Calculated properties

MoW2Pt6Cu3 (Cmmm) by hybrid DFT (HSE06) (remark: doubtful: it includes the strain energy of another functional's geometry) → enthalpy of mixing ΔH_mix from the P4/mmm end members WPt₂Cu and MoPt₂Cu -2.007 meV/atom